First-principles data

We ran r2SCAN+rVV10 on a surface Zn atom (bonded to 4 O; 1.3 Å below the adsorbate-free surface's top heavy atom; one of 2 alike) beside reacted HF (split into F (on Zn) and H (on O)) on hydroxyl-terminated wurtzite ZnO(0001) with bridging OH at a surface density of 5.6 nm⁻² (coverage 0.92 per nm²) (remark: the slab has an unscreened polarization field; other products may be lower) and found that its minimum Zn–O bond length is 1.96 Å and its d_max(Zn–O) is 2.10 Å.

We ran r2SCAN+rVV10 on a surface Zn atom (bonded to 3 O, and to Cl of the adsorbate; 1.7 Å below the adsorbate-free surface's top heavy atom) beside reacted SiH2Cl2 (split into ClH2Si (on O and Zn) and Cl (on Ga)) on clean amorphous InGaZnO4 surface (coverage 0.86 per nm²) (remark: one small patch, and a learned potential made the glass; other products may be lower) and found that its minimum Zn–O bond length is 1.90 Å, its d_max(Zn–O) is 1.98 Å and its surface–adsorbate Zn–Cl bond length is 2.48 Å.